DFT results

tetragonal BaEuH₂I₂ (space group P4mm) by r²SCAN+rVV10 => mean Bader basin volume (Ba) 26.0 Å³, mean Bader basin volume (Eu) 21.8 Å³, mean Bader basin volume (H) 11.5 Å³, mean Bader basin volume (I) 43.2 Å³